Computed values

atomic Cl adsorbed on the clean ZrN(100) surface, surface concentration 0.73E14 cm-2 / rev-vdW-DF2 (remark: the program warned about an electronic state) / length of the shortest adsorbate-to-surface Cl-Zr bond 2.50 Å
TiO₂ (rutile), (110) film strained 50% of the way to the lattice of IrO2, space group Cmm2 / HSE06 on r2SCAN+rVV10 geometries (remark: not checked against measurements) / theoretical band-gap energy 3.49 eV
transition state in the aqueous oxidation of the Ge-Ge bond of GeH2(GeH3)-GeH3 (a cluster model of germanium) by H2O2 with HF, 3 further explicit waters, etchant at 1 mol/L, its parts already together, one-step oxidation; at this point: 2 Ge-O bonds form, Ge-Ge breaks, O-O breaks and H transfer / B3LYP-D4/C-PCM / Ge–Ge distance to the leaving group 2.592 Å / imaginary frequency magnitude 712 1/cm / length of the partially formed Ge-O bond 2.593 Å / angle between the incoming and leaving groups at the reaction center 53 deg
Si (elemental silicon), sulfur–zinc defect pair (S_Si–Zn_Si), charge 0, atom: Si with 1 S at 2.34 Å and 3 Si at 2.35 to 2.37 Å, 2.3 Å from the defect / r2SCAN ΔSCF (remark: such values missed their lab check; one k-point can split like atoms by about 0.3 eV; the frozen core may make Si's shifts 10 to 20% too large) / Si 2p XPS chemical shift relative to the defect-free host 1.02 eV / initial-state term of ΔE_B(Si 2p) (defective minus perfect crystal) 1.05 eV / final-state term of the Si 2p CLS (referenced to the defect-free bulk) -0.03 eV
SiC (carborundum) in P6₃mc, no. 186, Na interstitial at a 3SSF(5,3) on (0001), 4H crystal, Zhdanov numbers ordered toward the Si face, Q = +1, vs. the same defect at its minimum-energy bulk position on the energetically favored side of the polar fault / r2SCAN (VASP) (remark: not checked against measurements; uncertain by about 0.01 eV from the potential step across the fault) / site energy at 0.3 Å from the fault center toward the cation face, next to 4 C 1.572 eV / site energy at 0.3 Å from the fault center toward the anion face, next to 4 Si and 6 C 1.951 eV / E_site (2.2 Å from the fault midplane toward the anion face, neighbors: 4 C) 1.525 eV / site energy at 2.5 Å from the fault center toward the cation face, next to 3 C and 3 Si 0.190 eV / site energy at 2.8 Å from the fault center toward the anion face, next to 4 Si and 6 C 1.906 eV / E_site (4.7 Å from the fault midplane toward the anion face, neighbors: 4 C) 1.459 eV
In2O3 (Ia-3) with La on 3.12% of the In sites (9.5×10²⁰ cm⁻³), periodic array of neutral dopants, site beside 6 O, at the undoped r2SCAN lattice, site symmetry 2, no spin-orbit coupling / DFT (r2SCAN) (remark: not checked against measurements; another form is close in energy, and other methods may prefer it) / doped-to-undoped conduction band velocity ratio at the filling level for one electron per dopant, corrected for supercell band folding 0.98 / Bloch spectral weight of the unfolded CB where E_F would lie if each dopant donated one electron 96 % / lanthanum admixture in the conduction band at the level reached if each dopant gave one electron 0.4 % / pre-doping CB weight on the replaced atom at E_F for 1 e⁻ per dopant 1.7 %
Mo in Im-3m, Nb on Mo's site at the 1/2⟨111⟩ screw dislocation, Burgers vector 1/2⟨111⟩, line along ⟨111⟩, one defect per 8.1 Å of line / RPBE on PBEsol geometries (remark: the same calculation in r2SCAN missed its lab check in other metals; only the best place tried, as it's hardly bound or is repelled) / dislocation binding energy E_b (E_b > 0 means attraction) 0.01 eV
Si–Cl cleavage reaction of SiH₃-Cl with HF₂⁻ in water, 1 M etchant, 3 more waters treated explicitly, associative channel, distinct from the lowest-lying path found / LC-ωPBE-D3(BJ)/SMD//B3LYP-D4 (remark: this method missed its lab check; rough, as a constrained structure stands in for a saddle) / maximum Gibbs energy rise from the reactants or any minimum to a later transition state at 25 °C 29.8 kJ mol⁻¹